Simulation summary

## alpha-quartz SiO2 (space group P3221), interstitial O, charge -2, atom: Si with 5 O at 1.67 to 1.76 Å and 1 Si at 2.58 Å, 1.7 Å from the defect
DFT (r2SCAN) results
Bader charge of Si (ground state): 3.22 e
change in the Bader charge of Si (from the perfect crystal): -0.01 e